scission of surface-bound CHNCH into surface-bound HCN and CH on the Al/Ir termination of IrAl(110) | harmonic transition-state theory on r²SCAN+rVV10//rev-vdW-DF2 (remark: the same calculation in rev-vdW-DF2 missed its lab check on barriers) | log₁₀ of the forward rate constant kf (s⁻¹) at 200 °C -2.0 | log₁₀ of the forward rate constant kf (s⁻¹) at 300 °C 0.6 | log₁₀ of the forward rate constant kf (s⁻¹) at 400 °C 2.5 | log₁₀(k_−1/s⁻¹), reverse step, per site with θ = 1 for each reacting adsorbate, T = 300 °C 1.8